Simulation summary

| formula | space group | system | method | remark | slope of the migration barrier with tensile biaxial strain in the (110) plane (minimum over orientations) [meV/%] | slope of the migration barrier with tensile biaxial strain in the (110) plane (maximum over orientations) [meV/%] | slope of the migration barrier with tensile strain under uniaxial stress along [100] [meV/%] |
|---|---|---|---|---|---|---|---|
| Nb | Im-3m | Nb migration by the vacancy mechanism, path: a nearest-neighbour hop | DFT-PBEsol | this method makes the host too soft in shear; an unconfirmed saddle; this method missed its lab check | -72 | 74 | 0 |